## Cu3RhHf2 (#99), pressurized to 4 GPa
DFT (r2SCAN) results
volume per atom: 14.8 A^3/atom

## Hf2SiO (#194)
DFT (PBEsol) results
softest optical mode frequency at q = 0 (negative if unstable): 60.60 cm^-1